At the r2SCAN+rVV10 level, the reaction Zr-O + H2 → Zr-H + H-O of one molecule with one Zr-O bond in Zr₂Al₂O₇ in the amorphous state (at one 2.23 Å bond picked for a low transition state, with the attacked Zr bonded to 7 O, and the leaving O to 3 Zr at angles of 87° and 146° to the bond, with the molecule beside it, before it reacts) (remark: a learned potential made the glass; other bonds change too) shows a Bader charge of the attacked Zr of 2.62 e, a Bader charge of the leaving O of -1.29 e, a Bader charge of the molecule's attacking H of -0.02 e and a Bader charge of the transferred H of -0.01 e.

At the r2SCAN+rVV10 level, the reaction Zr-O + H2S → Zr-SH + H-O of one molecule with one Zr-O bond in amorphous ZrO2 (at one 2.18 Å bond picked as typical, with the attacked Zr bonded to 7 O, and the leaving O to 3 Zr at angles of 102° and 103° to the bond, in the product) (remark: a learned potential made the glass; other bonds change too; the attacked bond doesn't fully break) shows a Bader charge of the attacked Zr of 2.65 e, a Bader charge of the leaving O of -1.34 e, a Bader charge of the molecule's S of -0.62 e and a Bader charge of the transferred H of 0.64 e.